Crystal & Space group & Case & Functional & Remark & Result \\
\hline
reaction CNH* → NH* + C* on Al/Cu-terminated η2-CuAl(001) (axes b < c < a) & - & - & RPBE//rev-vdW-DF2 & the surface itself rearranges & activation energy from the adsorbed reactant 1.17 eV \\
amorphous oxide with a metal composition of In:Ga:Zn = 1:4:1 & - & O atom (bonded to 3 Ga; 2.75 Å from the defect) at an O vacancy (charge +2; the missing O was bonded to 2 Ga and 1 Zn; nearest metals Ga at 2.2 Å, Zn at 2.5 Å, Ga at 2.9 Å, Ga at 3.0 Å and Ga at 3.2 Å) & HSE06 on r²SCAN geometries & such values missed their lab check; a learned potential made the glass; includes a lasting rearrangement of the glass & ¹⁷O quadrupolar coupling constant C_Q 6.24 MHz \\
hafnon (hafnium silicate) & - & B_Si-N_O, charge +3, spin 1/2, about C1 symmetry, nucleus: B with 4 O at 1.41 to 1.62 Å, part of the defect, 2.82 Å from the atom with the most spin & HSE06 & in a test radical the isotropic part was over 25% off the all-electron value & a_iso(¹¹B) 0.47 MHz; dipolar hyperfine coupling T of ¹¹B (A∥ = a_iso + 2T) 0.96 MHz \\
IrSi & Pnma & Re migration by the vacancy mechanism, on Ir's site, paired with a vacancy of Ir, axes b < a < c & optB86b-vdW on r²SCAN geometries & the same calculation in r2SCAN missed its lab check & Q at fixed vacancy concentration 2.65 eV \\
θ-Al2O3 & C2/m & Hf on Al's site, charge 0, spin 1/2, on the Al site with 6 O at a mean 1.93 Å, about Cs symmetry, nucleus: Al with 6 O at 1.84 to 2.00 Å, 4.39 Å from the atom with the most spin & PBEsol on HSE06 geometries & the isotropic part lacks core polarization & isotropic hyperfine parameter a for ²⁷Al 47.5 MHz; b(²⁷Al) = (A∥ − A_iso)/2 1.41 MHz \\
OsAl & Pm-3m & diffusion of interstitial Br, at 1 bar Br2, assuming a dilute solution and no compound formation & PBEsol + harmonic transition-state theory on rescaled r²SCAN geometries and vibrations & not checked against measurements; the small cell strains the interstitial, raising its energy; the small cell strains the saddle, raising its energy & base-10 logarithm of the permeability in atoms per meter per second at 100 °C -102.0; base-10 logarithm of the permeability in atoms per meter per second at 400 °C -48.8; base-10 logarithm of the permeability in atoms per meter per second at 800 °C -24.1 \\
iridium & Fm-3m & cleavage fracture on a (111) plane decorated with Sn_Ir substitutional defects, Sn coverage 3.91 atoms nm⁻² or 1 per 4 primitive 1×1 cells, no net cell charge, cleavage through a 2.22 Å interlayer gap & r²SCAN+rVV10 on r²SCAN geometries & not checked against measurements & relaxed W_sep (total for the two surfaces) 4.76 J/m2 \\
monoclinic hafnium oxide & - & La_Hf-Li_i, charge +1, spin 1/2, about C1 symmetry, nucleus: O with 3 Hf at 2.03 to 2.13 Å, 2.74 Å from the atom with the most spin & r²SCAN on HSE06 geometries & - & spin density integrated over the atom's Voronoi cell 0.028 electrons \\